First-principles data

Within r²SCAN+rVV10, a shorted capacitor of polar (Pca21) ZrO2 (001) between Mo(110) electrodes (8 cation planes thick, bcc Mo strained to fit the film, abrupt single-domain model, polarization counted from cubic fluorite, with 1/2 O added and 1/2 H added for each outermost cation at its top interface, polarized away from the top interface, at the interface that the polarization points away from) (remark: not checked against measurements) is found to have a surface density of contacts between the film's H and the electrode's Mo of 7.5 per nm², a shortest distance from a film hydrogen atom to an electrode molybdenum atom of 1.80 Å, an avg. contact length, film H to electrode Mo of 1.90 Å, a surface density of contacts between the film's O and the electrode's Mo of 27.5 per nm², a shortest distance from a film oxygen atom to an electrode molybdenum atom of 2.06 Å and an avg. contact length, film O to electrode Mo of 2.18 Å.